Computed values

1. a-In–Ga–Zn–O with cation ratio In:Ga:Zn = 4:1:1, Zn atom (neighbours O at 1.93, 1.93, 1.97 and 1.99 Å; nearest metal Ga at 3.15 Å), defect-free, quenched sample 7: r2SCAN (remark: not checked against measurements; a learned potential made the glass) initial-state Zn 1s core-level shift (CLS) from the mean Zn binding energy in the defect-free film -0.30 eV